* Li2MnV(PO4)2(OH)2 (P-1, No. 2): r2SCAN+U average spin moment per Mn atom including induced moments 4 μB, average spin moment per V atom including induced moments 2 μB
* FePaTcO6 (P-31c, No. 163): r2SCAN meta-GGA average spin moment per Fe atom including induced moments 4.6 μB, average spin moment per Tc atom including induced moments 2.62 μB
* TiZn5 (Immm, No. 71): r2SCAN meta-GGA (remark: With all its spins parallel, the crystal lies 0.42 meV per spin above this order in r2SCAN, which is far more than in the model. So its spins don't follow the model, and none of these values can be relied on) average spin moment per Ti atom including induced moments 1.32 μB
* MnGaMoO6 (P42nm, No. 102): r2SCAN+U average spin moment per Mn atom including induced moments 3 μB, average spin moment per Mo atom including induced moments 1 μB
* A-site-ordered perovskite strontium copper titanate: r2SCAN+U average spin moment per Cu atom including induced moments 1 μB
* CaFe2Al2C (P4/mmm, No. 123): r2SCAN meta-GGA average spin moment per Fe atom including induced moments 1.64 μB
* ScCoBi (F-43m, No. 216): r2SCAN meta-GGA average spin moment per Co atom including induced moments 0.91 μB
* MnGa2MoO8 (Cmmm): r2SCAN+U average spin moment per Mn atom including induced moments 3 μB
* Cs2NbBr4F2 (C2/m, No. 12): r2SCAN+rVV10 average spin moment per Nb atom including induced moments 1 μB
* FeGe2F6 (C2/c, No. 15): r2SCAN+U+rVV10 average spin moment per Fe atom including induced moments 4 μB
* RbVP2S7 (C2, No. 5): r2SCAN+rVV10 average spin moment per V atom including induced moments 2 μB
* K2Fe(AsO4)2 (P-3): r2SCAN+U average spin moment per Fe atom including induced moments 4 μB